PBEsol run on BiAlF6 [R-3], Ge substituting for Bi, 1 in 4 finished: net spin moment of the cell = 1 μB, largest spin moment on one atom = 0.321 μB